DFT results

Calculations on monoclinic ordered Sc0.25Ga0.5Al0.25N (Pm) (+1% strain applied along the [010] axis) with revPBE (remark: doubtful) yield a mh* (harmonic average over directions) of 4.629 m₀. With DFT-PBEsol, we obtain for tetragonal lead lanthanum aluminum oxide PbLaAlO4 (I4mm) a mh* (harmonic average over directions) of 0.626 m₀, a Voigt–Reuss–Hill shear modulus of 62.09 GPa, a Hill-averaged Young's modulus of 164.6 GPa, a C11 of 251.2 GPa and a C12 of 104.0 GPa. Calculations on SiC3 (Imm2) with DFT-PBEsol (remark: doubtful: the gap is so narrow that the bands may be inverted) yield a mh* (harmonic average over directions) of 0.527 m₀. Calculations on trigonal BaSr2Ti2SnO9 (P3m1) (biaxial ε∥ = +1%, (11-20) plane) with DFT-PBE (remark: doubtful) yield a mh* (harmonic average over directions) of 1.222 m₀. Calculations on rhombohedral ordered In0.8Al0.2Sb (R3m) with DFT-r2SCAN yield a mh* (harmonic average over directions) of 0.057 m₀. Calculations on trigonal yttrium lutetium oxide YLuO3 (P-3m1) with RPBE yield a mh* (harmonic average over directions) of 1.152 m₀. Calculations on K2TiCl6 (P21/c) with DFT-PBEsol (remark: doubtful) yield a mh* (harmonic average over directions) of 2.071 m₀. With DFT-PBEsol, we obtain for tetragonal titanium tin oxide TiSn3O6 (P4/mmm) (lattice parameters set to TiPb3O6 values) a mh* (harmonic average over directions) of 0.415 m₀. With DFT-PBEsol, we obtain for cubic ordered Na0.5Li0.5TaO3 (Fm-3m) (remark: doubtful) a mh* (harmonic average over directions) of 1.641 m₀. Calculations on monoclinic CuBiBr2I2 (P2/m) (under 1.5 GPa) with r²SCAN+rVV10 (remark: doubtful) yield a mh* (harmonic average over directions) of 0.972 m₀. Calculations on monoclinic K2GeO3 (C2/c) with mBJ (remark: doubtful) yield a mh* (harmonic average over directions) of 6.155 m₀. With rev-vdW-DF2, we obtain for orthorhombic ordered W0.25Mo0.75S2 (Pmm2) (+3% biaxial (010) strain at constant perpendicular cell length) a mh* (harmonic average over directions) of 0.678 m₀, a strain energy per atom of 25.88 meV per atom and an average in-plane stress (tensile positive) of 7.501 GPa. With DFT (LDA), we obtain for trigonal tin hafnium sulfide SnHfS4 (P-3m1) a mh* (harmonic average over directions) of 0.688 m₀. With DFT-PBE, we obtain for YTaO4 (P-4m2) (at 3 GPa) a mh* (harmonic average over directions) of 1.391 m₀. Calculations on orthorhombic ordered Rb0.5Li0.5TaO3 (Pmm2) (-1% strain applied along the [100] axis) with DFT-PBEsol (remark: doubtful) yield a mh* (harmonic average over directions) of 1.700 m₀. Calculations on Cu2InScO4 (P312) with DFT-PBEsol yield a mh* (harmonic average over directions) of 3.549 m₀ and a relative energy E_rel (reference: P-3m1 ordering) of 18.52 meV per atom. Calculations on hexagonal Ti3Si3N8 (P-6) with DFT-PBEsol yield a mh* (harmonic average over directions) of 1.794 m₀. With PBE+D4, we obtain for rhombohedral ordered GaTe0.25Se0.25S0.5 (R3m) a mh* (harmonic average over directions) of 0.257 m₀. Calculations on tetragonal strontium scandium niobium oxide Sr2ScNbO6 (I4/m) with WC yield a mh* (harmonic average over directions) of 2.108 m₀. Calculations on famatinite Ga0.75Al0.25As (+3% strain applied along the [100] axis) with rev-vdW-DF2 yield a mh* (harmonic average over directions) of 0.084 m₀. Calculations on rhombohedral magnesium cadmium oxide Mg4Cd3O7 (R-3m) (lattice parameters set to Mg4Zn3O7 values) with DFT-r2SCAN yield a mh* (harmonic average over directions) of 1.164 m₀. With DFT-PBEsol, we obtain for hexagonal gallium aluminum phosphide Ga2AlP3 (P6_3mc) a mh* (harmonic average over directions) of 0.296 m₀. With TPSS, we obtain for Al2AsSb (P-4m2) a mh* (harmonic average over directions) of 0.203 m₀. With DFT-PBEsol, we obtain for SrPbTi2O6 (P4/mmm) (+0.75% biaxial strain in the (001) plane) (remark: doubtful) a mh* (harmonic average over directions) of 1.631 m₀. With DFT-PBE, we obtain for rhombohedral ordered Sc0.5Ga0.5N (R-3m) a mh* (harmonic average over directions) of 0.662 m₀. With GLLB-SC, we obtain for monoclinic AlB3N4 (Pm) (-2% strain applied along the [100] axis) (remark: doubtful) a mh* (harmonic average over directions) of 1.140 m₀. Calculations on Ba4Hf3ZrS12 (P-1) (-3% uniaxial strain along [001]) with DFT-PBEsol yield a mh* (harmonic average over directions) of 0.344 m₀, a strain energy per atom of 8.965 meV per atom and a uniaxial stress (+ tensile, − compressive) of -4.055 GPa. With PBE+D3(BJ), we obtain for rhombohedral BiSb3SeTe5 (R3m) (+1.5% strain along [001], no Poisson relaxation) (remark: doubtful: the gap is so narrow that the bands may be inverted) a mh* (harmonic average over directions) of 0.107 m₀. Calculations on cubic BaTiO3 (Pm-3m) with DFT-PBEsol (remark: doubtful) yield a mh* (harmonic average over directions) of 1.098 m₀. Calculations on a sheet of gallium sulfide GaS with DFT-PBEsol (remark: doubtful) yield a mh* (harmonic average over directions) of 3.188 m₀. With AM05, we obtain for trigonal lutetium yttrium scandium oxide Lu2YSc3O9 (P3m1) a mh* (harmonic average over directions) of 0.914 m₀. With DFT-PBEsol, we obtain for YScSi2O7 (C2/m) (C2 order with 67% unlike pairs) (remark: doubtful) a mh* (harmonic average over directions) of 2.796 m₀.